Computed values

Fr2ThI6 (10-10) (P-3m1), slab thickness = 7.3 Å / DFT-HSE06 / ionization potential 6.22 eV
Ba3P2O2Se6 (P-3m1) / DFT-r2SCAN / energy of formation -1.72 eV per atom
scheelite-type lutetium(III) phosphate, neutral Li_i, 24-atom host supercell / r2SCAN+D3(BJ) / net spin moment of the cell 1 μB / largest spin moment on one atom 0.155 μB
ordered In0.125Ga0.875P0.625As0.375 (Pm), C_P (site 1 of 5), 1-in-10 replacement / DFT (LDA) (remark: doubtful: it includes the strain energy of another functional's geometry) / substitution energy 2.91 eV
NiCu3 (R-3m) / PBEsol+DMFT / largest lasting moment of a d shell in the paramagnet 0.195 μB / largest instantaneous moment of a d shell 0.993 μB / mass enhancement of the quasiparticles 1.599
SrTa2Nb2O6 (P4/mmm), Ti_Ta, 1-in-6 replacement / DFT-r2SCAN / density of states within about 0.4 eV of the Fermi level 0.214 states/eV per atom
Cs5AuBr4 (I4/mmm), (110) surface, 14.4 Å film / DFT-PBEsol / ionization potential 4.78 eV
Pt4NiAl4Co (Amm2) / PBEsol+DMFT / largest lasting moment of a d shell in the paramagnet 0.936 μB / largest instantaneous moment of a d shell 1.601 μB / mass enhancement of the quasiparticles 2.128
Ga2SeS4 (I4/m) / PET-MAD-S 1.6 (machine-learned potential) / volume 22.3 Å³ per atom
baddeleyite-type TaNO, Y_Ta, 1-in-8 replacement / DFT-HSE06 / substitution energy 2.15 eV
Ti3S5Te (P3m1), neutral O interstitial, 36-atom cell, from the pure elements / HSE06+D3(BJ) (remark: doubtful: it includes the strain energy of another functional's geometry) / defect formation energy -0.64 eV
Sc5Ga2Si (Fmmm), Nb_Sc (11-fold site), 1-in-20 replacement / DFT-r2SCAN / density of states within about 0.4 eV of the Fermi level 0.951 states/eV per atom
ordered In0.125Ga0.75Al0.125N (F-43m), neutral Cu_i, 32-atom host supercell / DFT-HSE06 (remark: doubtful) / net spin moment of the cell 0.250 μB / largest spin moment on one atom 0.012 μB
YSc5Ga2O2 (Amm2) / MACE-MPA-0 (machine-learned potential) / transverse speed of sound in a polycrystal 3.537 km/s / elastic Debye temperature 449.0 K
NbMo3S7Se (Cm), neutral Mo vacancy (next to 5 S and 1 Se), 24-atom cell, from the pure elements / DFT-r2SCAN (remark: doubtful: it includes the strain energy of another functional's geometry) / defect formation energy 6.06 eV
IrCoCuAl, film with its surfaces parallel to the (110) planes, ca. 8 Å thick, outermost aluminum exchanged for ruthenium / PBEsol+DMFT / largest lasting moment of a d shell in the paramagnet 1.108 μB / largest instantaneous moment of a d shell 1.713 μB / mass enhancement of the quasiparticles 2.018
KTlCl2 (R3m) / BLYP (remark: doubtful) / mean electron mass 0.47 electron masses
Ba3NbTi2O9 (P-3m1), neutral Nb_Ba (site 1 of 2), 30-atom host supercell / DFT-r2SCAN / mean outward shift of the defect site's first shell of neighbours -0.018 Å / largest shift of a host atom 0.620 Å
LaMnGe (P4/nmm), Sn_Ge, 1-in-8 replacement / DFT-r2SCAN / density of states within about 0.4 eV of the Fermi level 0.590 states/eV per atom / spin polarisation near the Fermi level -45.47 % / net spin moment of the cell 30.78 μB / largest spin moment on one atom 4.053 μB
ordered Cd0.6Hg0.4Se0.4Te0.6 (0 1 0) (Cm), slab thickness = 6.7 Å / PET-MAD-S 1.6 (machine-learned potential) / surface energy 0.28 J/m²
Pb2CN2Cl2 (C2/m) / DFT-HSE06 / volume 21.9 Å³ per atom
LiMgBN2 (I-4m2) / DFT-PBEsol / calculated band gap 2.54 eV
BaScAuTe3 (P21/m) / DFT-r2SCAN / mean electron mass 0.45 electron masses
Zr2InN (11-20) (R-3m), slab thickness = 8.1 Å / r2SCAN+SOC (remark: doubtful: it includes the strain energy of another functional's geometry) / surface energy 1.68 J/m²